DFT results

scalar-relativistic CCSD(T) predicts that an isolated neutral B–W atom pair (state: lowest found, energy reference: free atoms) (remark: not checked against measurements) has an interaction energy at a separation of 0.45 Å of 791.4 eV, an interaction energy at a separation of 0.5 Å of 576.4 eV and an interaction energy at a separation of 0.6 Å of 323.4 eV.
PBE0-D3(BJ) gives the gas-phase reaction GeH2(CO) → GeH2 + CO a d(Ge-C) to the leaving ligand in the reactant of 2.006 angstrom, a sum of Wiberg-Mayer bond orders to the leaving ligand of 1.00, a relaxed force constant (1/compliance constant) of the scissile bond of 131 N/m, a q$_{Bader}$(leaving ligand) in the reactant of -0.13 e and an electronic dissociation energy to frozen fragments of 101 kJ mol⁻¹.
r2SCAN+rVV10 predicts that the reaction [C6H5N]H* + Hf(MeCp)2Me(OMe) → [C6H5N]Hf(MeCp)2(OMe)* + CH4 (Hf(MeCp)2Me(OMe) = methoxo(methyl)bis(methylcyclopentadienyl)hafnium) at a full inhibitor layer of aniline (bound by aniline → C6H6N* + ½ H2; 2.0 per nm²) on clean tungsten (110) surface (1.48 nm² periodic slab model) (remark: not checked against measurements) has a ΔE, separated reactants → adsorbed products of -2.03 eV and a reaction energy from the separated reactants to the separated products of -1.76 eV.
DFT-LDA gives polar orthorhombic (Pca21) ZrO2 with Ti on 6.25% of the cation sites ((111) film at +3% biaxial strain, one quasi-random Zr30Ti2O64 cell, uniform polarization reversal with oxygen crossing the cation planes, through Pbcm) (remark: the same calculation in r2SCAN+rVV10 missed its lab check; the polar phase is strongly distorted; real films switch at far lower fields) an E$_c$ (intrinsic, max. path slope, forward) of 15.1 MV/cm and an E$_c$ (intrinsic, max. path slope, backward) of 16.5 MV/cm.